| crystal | symmetry | functional | volume [A^3/atom] |
|---|---|---|---|
| CuLa2Te | R-3m | r2SCAN | 31 |